DFT results

formula; system; theory; remark; result
(101) face of alpha-cristobalite SiO2 carrying 4.9 hydroxyls per square nanometre as single silanols; "C atom (in C2H8NSi; bonded to 2 H, N and C) of the adsorbed product of the step O-SiH2(NEt2)* → O-SiH2(NHEt)* + CH2=CH2 (earlier: SiH2(NEt2)2 binds at O-H and loses NEt2 as HNEt2), θ = 0.61 nm⁻²"; HSE06 ΔSCF on r2SCAN+rVV10 geometries; "not checked against measurements; the product may have lower forms"; core-level C 1s binding-energy shift (relative to C bonded to 2 H, N and C in gaseous SiH2(NEt2)2) 0.52 eV
chlorine-passivated Si(100)-2×1 surface with a single Cl on every dimer atom; "C atom (in CF2; bonded to 2 F, and to 2 Si of the surface) of reacted CF2 (inserted into a surface Si-Si bond), θ = 0.85 nm⁻²"; PBEsol ΔSCF on r2SCAN+rVV10 geometries; "not checked against measurements; other products may be lower"; C 1s BE shift from C with 2 bonded F neighbors in CF2 vapor -5.24 eV